Computed values

tetragonal Hf₅In₂Al (space group I4/mmm, No. 139)
functional: r²SCAN
first-neighbor distance r(Hf–Al): 3.05 angstrom
first-neighbor distance r(Hf–Hf): 3.05 angstrom
first-neighbor distance r(In–In): 3.05 angstrom

hexagonal ScZr₅In₃ (space group P6₃/mcm, No. 193)
functional: r²SCAN
first-neighbor distance r(Zr–In): 2.91 angstrom
first-neighbor distance r(Sc–Sc): 3.04 angstrom
first-neighbor distance r(Zr–Zr): 3.04 angstrom

monoclinic Y₃RuGe₃ (space group C2/m, No. 12)
functional: r²SCAN
first-neighbor distance r(Ru–Ge): 2.43 angstrom
first-neighbor distance r(Ge–Ge): 2.70 angstrom
first-neighbor distance r(Y–Ge): 2.93 angstrom

trigonal Y₃ZnIn₂ (space group P3̄m1, No. 164)
functional: r²SCAN
first-neighbor distance r(Y–In): 3.13 angstrom
first-neighbor distance r(Y–Zn): 3.16 angstrom